C10H10BCl3CuF4N2S2 (space group P-1) by r2SCAN+rVV10 shifted to the HSE06 gap => onset of direct absorption at 1 per μm 3.01 eV, calculated onset above band gap 0.01 eV, onset of direct absorption at 10 per μm 3.03 eV, direct absorption at 589 nm 0.00 per μm, efficiency of an ideal solar cell 0.5 μm thick by direct absorption 2.5 %
Mg-Bi compound Mg2Bi (space group P4/nmm) by r2SCAN+rVV10 => nearest neighbours (Mg–Bi) 3.00 Å
Mg2ZnAl (space group Cm) by DFT-r2SCAN => width of hyperbolic range 0.00 eV, mean interband ε2 from 800 to 2500 nm 65
Ti-Co-Ni-Rh compound TiCoNiRh (space group Pmmm) by DFT-r2SCAN => log moment slope with log volume 1.40, hydrostatic bulk modulus 203 GPa